Calculated properties

Formula & Symmetry & Case & Method & Substitutional energy [eV] \\
\hline
ordered Zn$_{0.5}$Cd$_{0.5}$O & P$\bar{4}$m2 & Mg$_{Cd}$ defect, substituted fraction x = 1/8 & PET-OMat-S (machine-learned potential) & -3.23 \\